First-principles data

When HgNiF6 (space group R-3) is calculated with HSE06, the calculated band gap is 3.97 eV.

When ordered Rb0.2Li0.8F (space group Cmcm) is calculated with r²SCAN0, the calculated band gap is 10.04 eV.

We ran r2SCAN on Ti12O7 (space group R-3) and found that its calculated band gap is 0.00 eV.

We ran r2SCAN on Fe2CrO4 (chromium ferrite) (space group Imma) and found that its calculated band gap is 0.00 eV.